Computed values

At the r²SCAN+rVV10 level, one NO molecule in amorphous SiO2 (at one cell's lowest site, centred 2.96 Å from the nearest atom of the undisturbed glass, closest contact N to O 2.77 Å) (remark: not checked against measurements; a learned potential made the glass; the search can miss sites where the gas takes an electron or reacts) shows a gas insertion energy E$_{ins}$ (w.r.t. the free gas, negative for binding) of -0.35 eV and an E$_{sol}$(with ZPE) − E$_{sol}$(without ZPE) of 0.03 eV.
According to r²SCAN+rVV10 on r²SCAN geometries, an added calcium atom in amorphous silicon oxycarbide with 9% C and no H (charge +2, Fermi level at mid-gap, mean over cells' lowest sites) (remark: not checked against measurements; the glass is a bond-switching model) has a solution energy referenced to bulk Ca of -2.19 eV and a solution energy relative to a free Ca atom of -4.43 eV.
According to DD-PBE0 on r²SCAN geometries, Al interstitial in a-Si$_{4}$O$_{5}$N$_{2}$ (charge +2, Fermi level at mid-gap, mean over cells' lowest sites) (remark: not checked against measurements; a learned potential made the glass; charge or spin leaves the guest in some cells) has a solution energy relative to a free Al atom of -1.46 eV.
According to DFT-r2SCAN, oxygen trapped by the tantalum vacancy in TaN [P$\bar{6}$2m, no. 189] (the lowest of the inequivalent Ta sites, O next to 3 Ta and 6 N, including the vacancy's formation, O taken from O2 gas, removed Ta referred to the pure element) (remark: not checked against measurements) has an energy of solution ΔE$_{sol}$ (ZPE not included) of 0.56 eV and a dissolution energy including zero-point vibrational energy of 0.62 eV.